- SiO₂ on the polar planes of GaN, N vacancy with added O (charge +1; 1.3 Å into the GaN from the interface at the Ga face (0001) of GaN; nearest its centre are O at 0.0 Å, Ga at 2.0 Å and Ga at 2.1 Å) in a stack: PBEsol on HSE06 geometries (remark: atoms' shifts narrowly missed their lab check; one small model of the interface) defect-induced chemical shift of the nitrogen 1s binding energy (initial state, one atom, higher-valued of 2 environments at 3.2 Å from the defect centre) 0.62 eV, initial-state contribution to the defect-induced O 1s binding-energy shift of an atom 3.2 Å from the defect's center 0.67 eV, initial-state N 1s BE shift due to the defect for the atom with the lower of 2 distinct values 3.3 Å from its center 0.45 eV, defect-induced chemical shift of the nitrogen 1s binding energy (initial state, one atom, higher-valued of 2 environments at 3.3 Å from the defect centre) 0.53 eV
- P21/c monoclinic phase of HfO₂ with Al dopants on 12.5% of cation sites and Mo co-dopants on 6.25%, unstressed, disorder represented by a single Hf₂₆Al₄Mo₂O₆₄ quasirandom cell: r2SCAN+rVV10 ε_r^S (static, mean) 20.5, minimum principal value of the static relative permittivity tensor at fixed strain 14.9, intermediate principal static dielectric constant at constant strain 19.6, largest principal static dielectric constant at fixed strain 27.1
- amorphous In-Zn mixed oxide with a molar In-to-Zn ratio of 2:1, O atom (bonded to 3 In; 2.67 Å from the defect) at interstitial H (charge -1; as H on metal; nearest metals In at 1.8 Å, In at 1.9 Å, Zn at 2.9 Å, In at 3.0 Å and In at 3.2 Å): DFT (r2SCAN) (remark: such values missed their lab check; a learned potential made the glass; usually not the lowest form at this charge) ¹⁷O quadrupole coupling C_Q (eQV_zz/h) 4.54 MHz, asymmetry parameter η of the electric field gradient tensor 0.36
- W in Im-3m, kink in the step along [-111] on the (211) surface, unreconstructed, from the vicinal (15 5 8) surface with kinks 8.2 Å apart and terraces 10.7 Å wide, for the W atom with 7 neighbours within 3.28 Å: DFT (PBEsol) displacement Δz from the ideal bulk site along the outward normal of the vicinal surface -0.22 Å, mean bond-length relaxation (d − d_bulk)/d_bulk -3.6 %, centre of the occupied d band (ε_d − E_F) -2.19 eV